Compound; Space group; Functional; Result
K8At3Br4; C2/m, No. 12; r2SCAN+rVV10; "mean Bader charge (K) 0.81 e; mean Bader charge (At) -0.82 e; mean Bader charge (Br) -0.88 e"
CsNiPdF6; C2, No. 5; r2SCAN+U; "mean Bader charge (Cs) 0.96 e; mean Bader charge (Ni) 1.49 e; mean Bader charge (Pd) 1.59 e; mean Bader charge (F) -0.67 e"
Ba2Pt6GaSi; R-3m, No. 166; r2SCAN; "mean Bader charge (Ba) 1.38 e; mean Bader charge (Pt) -0.80 e; mean Bader charge (Ga) 0.63 e; mean Bader charge (Si) 1.42 e"
Mg4Rh5In; P4/mmm, No. 123; r2SCAN; "mean Bader charge (Mg) 1.59 e; mean Bader charge (Rh) -1.40 e; mean Bader charge (In) 0.65 e"